First-principles data

crystal & case & method & remark & mean reaction energy per molecule [eV] & re-adsorption reaction energy of the least strongly bound molecule [eV] \\
\hline
amorphous TiO$_{2}$ with 4.1 OH per 100 Å² of surface & full inhibitor layer of aniline (bound by aniline + OH* → C6H6N* + H2O), 1.46 nm² supercell, coverage of 2.7 molecules/nm² & optB88-vdW//r2SCAN+rVV10 & r2SCAN+rVV10 missed its lab check on layers' densities and losses; one patch of a glass that a learned potential made; the full layer is unfavourable at 200 °C and 100 Pa & 0.19 & 0.14 \\
amorphous HfO$_{2}$ with 6.7 OH per 100 Å² of surface & full inhibitor layer of trimethoxy(propyl)silane (bound by Si(nPr)(OMe)3 + H* → SiC5H13O2* + CH4O), 1.19 nm² supercell, coverage of 2.5 molecules/nm² & HSE06-D3(BJ)//r2SCAN+rVV10 & r2SCAN+rVV10 missed its lab check on layers' densities and losses; one patch of a glass that a learned potential made & -1.01 & -0.63 \\
amorphous SiO2 with 4.1 OH per nm² & full inhibitor layer of acetic acid (bound by AcOH + OH* → C2H3O2* + H2O), 1.45 nm² cell, 3.4 molecules per nm² & HSE06-D3(BJ)//r2SCAN+rVV10 & r2SCAN+rVV10 missed its lab check on layers' densities and losses; one patch of a glass that a learned potential made; the slab has a lower form & 0.08 & 0.12 \\
clean (110) surface of tungsten & full inhibitor layer of acetic acid (bound by AcOH → C2H3O2* + ½ H2), 1.48 nm² supercell, coverage of 7.4 molecules/nm² & r2SCAN+rVV10 & this method missed its lab check on layers' densities and losses & -2.25 & -0.77 \\
bare (100) face of TiN & full inhibitor layer of methanesulfonic acid (bound by MeSO3H → CH3SO3* + ½ H2), 1.78 nm² supercell, coverage of 5.6 molecules/nm² & optB88-vdW//r2SCAN+rVV10 & r2SCAN+rVV10 missed its lab check on layers' densities and losses & -2.83 & -2.75 \\
clean (110) surface of molybdenum & full inhibitor layer of (dimethylamino)trimethylsilane (bound by SiMe3(NMe2) → SiC5H14N* + ½ H2), 1.54 nm² supercell, coverage of 2.0 molecules/nm² & RPBE//r2SCAN+rVV10 & r2SCAN+rVV10 missed its lab check on layers' densities and losses & 0.61 & 0.92 \\
amorphous Al2O3 with 7.2 OH per nm² & full inhibitor layer of hexafluoroacetylacetone (enol) (bound by Hhfac + OH* → C5HO2F6* + H2O), 1.11 nm² cell, 2.7 molecules per nm² & optB88-vdW//r2SCAN+rVV10 & r2SCAN+rVV10 missed its lab check on layers' densities and losses; one patch of a glass that a learned potential made; the slab has a lower form & -0.75 & -0.08 \\
clean (0001) surface of ruthenium & full inhibitor layer of (dimethylamino)trimethylsilane (bound by SiMe3(NMe2) → SiC5H14N* + ½ H2), 1.57 nm² supercell, coverage of 1.9 molecules/nm² & RPBE//r2SCAN+rVV10 & r2SCAN+rVV10 missed its lab check on layers' densities and losses & 0.87 & 1.10 \\